Computed values

r²SCAN predicts that Al8Co4Y (I4/mmm) has a largest local moment of 1.11 Bohr magnetons, a μ_0M_s of 0.00 T, an abs((N_↑ − N_↓)/(N_↑ + N_↓)) at EF of 0.00 % and an energy of the lowest non-ferromagnetic order relative to the ferromagnetic state of -6 meV per magnetic atom. r²SCAN predicts that Ca2Mn2As2PH (Cmcm) has a largest local moment of 4.03 Bohr magnetons, a μ_0M_s of 0.00 T and an energy of the lowest non-ferromagnetic order relative to the ferromagnetic state of -326 meV per magnetic atom.